DFT results

Al2Ti3Zr3Si (#189) by PET-OMAD-S (machine-learned potential) => elastic constant C44 71.91 GPa, Poisson's ratio (Hill average) 0.315, longitudinal speed of sound in a polycrystal 5.654 km/s, transverse speed of sound in a polycrystal 2.938 km/s, elastic Debye temperature 371.9 K
Zr4SbC2As (#187) by DFT-PBEsol => elastic constant C44 122.9 GPa, Poisson's ratio (Hill average) 0.280, longitudinal speed of sound in a polycrystal 6.033 km/s, transverse speed of sound in a polycrystal 3.336 km/s, elastic Debye temperature 432.6 K
Cs2PbCl4Br2 (I4/mmm) by PET-MAD-S 1.6 (machine-learned potential) => elastic constant C44 8.46 GPa, Poisson's ratio (Hill average) 0.274, longitudinal speed of sound in a polycrystal 2.196 km/s, transverse speed of sound in a polycrystal 1.226 km/s, elastic Debye temperature 125.1 K
Pd2Ta5 (#139) by EAM (force field) => elastic constant C44 82.21 GPa, Poisson's ratio (Hill average) 0.357, longitudinal speed of sound in a polycrystal 4.093 km/s, transverse speed of sound in a polycrystal 1.932 km/s, elastic Debye temperature 249.2 K
Cs4OBrI (#107) by MACE-MPA-0 (machine-learned potential) => elastic constant C44 1.53 GPa, Poisson's ratio (Hill average) 0.293, longitudinal speed of sound in a polycrystal 1.925 km/s, transverse speed of sound in a polycrystal 1.042 km/s, elastic Debye temperature 96.77 K
TlNi2Fe2 (#166) by SevenNet-0 (machine-learned potential) => elastic constant C44 45.37 GPa, Poisson's ratio (Hill average) 0.377, longitudinal speed of sound in a polycrystal 3.700 km/s, transverse speed of sound in a polycrystal 1.647 km/s, elastic Debye temperature 230.2 K
Ga2Pt2ScLa (#164) by PET-MAD-S 1.6 (machine-learned potential) => elastic constant C44 20.60 GPa, Poisson's ratio (Hill average) 0.355, longitudinal speed of sound in a polycrystal 3.668 km/s, transverse speed of sound in a polycrystal 1.740 km/s, elastic Debye temperature 215.2 K
Hf2TiB6 (#191) by PET-OMAD-S (machine-learned potential) => elastic constant C44 226.5 GPa, Poisson's ratio (Hill average) 0.141, longitudinal speed of sound in a polycrystal 7.495 km/s, transverse speed of sound in a polycrystal 4.845 km/s, elastic Debye temperature 751.9 K
WVSi2C4 (#156) by MACE-MPA-0 (machine-learned potential) => elastic constant C44 28.88 GPa, Poisson's ratio (Hill average) 0.388, longitudinal speed of sound in a polycrystal 6.286 km/s, transverse speed of sound in a polycrystal 2.687 km/s, elastic Debye temperature 405.1 K
chalcopyrite MgSiP2 (I-42d) by PET-OMAD-S (machine-learned potential) => elastic constant C44 48.04 GPa, Poisson's ratio (Hill average) 0.316, longitudinal speed of sound in a polycrystal 7.094 km/s, transverse speed of sound in a polycrystal 3.676 km/s, elastic Debye temperature 446.1 K
Mg2CuInSe4 (I-42m) by PET-OMAD-S (machine-learned potential) => elastic constant C44 22.64 GPa, Poisson's ratio (Hill average) 0.360, longitudinal speed of sound in a polycrystal 4.064 km/s, transverse speed of sound in a polycrystal 1.899 km/s, elastic Debye temperature 217.4 K
ScAl4N5 (I-4m2) by PET-OMat-S+D3(BJ) (machine-learned potential) => elastic constant C44 99.32 GPa, Poisson's ratio (Hill average) 0.291, longitudinal speed of sound in a polycrystal 9.556 km/s, transverse speed of sound in a polycrystal 5.185 km/s, elastic Debye temperature 770.9 K